Simulation summary

GGA-PBEsol predicts that HfZrTaCu in I4/mmm (remark: doubtful: the cell and its end members may not have kept one structure) has a mixing energy relative to HfZr2Cu and HfTa2Cu in the P4/mmm structure of 41.75 meV/atom.